Computed values

HSE06 predicts that monoclinic Pm2Mo3O12 (space group C2/c) has a density of 5.20 g/cm3 and an energy relative to competing phases of 22 meV per atom.
r2SCAN+rVV10 gives MgAl2Se4 (space group I-4) a density of 3.73 g/cm3, an energy relative to competing phases of -21 meV per atom and a cohesion energy of 4.02 eV/atom.
r2SCAN predicts that monoclinic Ga5O7 (space group Pc) has a density of 5.21 g/cm3, an energy relative to competing phases of 78 meV per atom and a cohesion energy of 4.80 eV/atom.
r2SCAN predicts that Ta2Te2O11 (space group P21/c) has a density of 7.47 g/cm3, an energy relative to competing phases of 3 meV per atom and a cohesion energy of 5.38 eV/atom.